We ran DFT-LDA on Ni2AlSi2Ge (P2_1, monoclinic) (remark: doubtful: it includes the strain energy of another functional's geometry) and found that its mixing enthalpy with respect to C2221 Ni2AlGe3 and C2221 Ni2AlSi3 is 3.364 meV per atom.